1. SnGe3C2 (P3m1, no. 156), at 2.5 GPa: PET-MAD-S 1.6 (machine-learned potential) (remark: without LO-TO splitting) highest phonon wavenumber at q = 0 (without LO–TO splitting) 691 1/cm
2. ZrGaTl2 (I4/mmm, no. 139): HSE density of states within about 0.2 eV of the Fermi energy 0.267 states/eV per atom, average Fermi velocity 8.529 10⁵ m/s
3. Nb3W2Mo (Amm2, no. 38): GGA-PBEsol frequency of the lowest Γ-point optical mode (negative values denote imaginary frequencies) 150.4 1/cm, electron-phonon mass enhancement parameter λ 0.276, average distance an electron travels between collisions at 300 K 14.77 nm
4. RbLiZnSe2 (I-4m2): TASK computed lowest direct bandgap 3.599 eV
5. SrAl2Te4 (P4/nbm, no. 125), ε_biax = -2% in the (110) plane: r²SCAN volume per atom 32.9 Å^3/atom
6. NaPtPS4 (I4/mcm, no. 140), at 0.5 GPa: GGA-PBEsol ε_s 8.1
7. CdGa4P4Se (R3m, no. 160): GW (G0W0 from PBE) computed bandgap energy 2.09 eV
8. AgSn4 (I4/mmm, no. 139): HSE (remark: doubtful) density of states within about 0.2 eV of the Fermi energy 0.392 states/eV per atom
9. β1-Cu3Al (Fm-3m, no. 225), +1.5% [111] uniaxial strain, lateral dimensions fixed: MS-PBEl density of states within about 0.2 eV of the Fermi energy 0.264 states/eV per atom, average Fermi velocity 11.88 10⁵ m/s, energy difference ΔE with respect to the unstrained lattice 1.358 meV per atom, longitudinal stress in uniaxial tension (+) or compression (−) 4.556 GPa
10. WPdPt (Cmcm, no. 63): GGA-PBEsol frequency of the lowest Γ-point optical mode (negative values denote imaginary frequencies) 84.25 1/cm
11. K2PtCl6-type Rb2TiCl6: HSE computed lowest direct bandgap 3.519 eV
12. MnBi2O6 (P-31m, no. 162): r²SCAN+SOC (remark: not the ground state) magnetic moment 0.32 μB per atom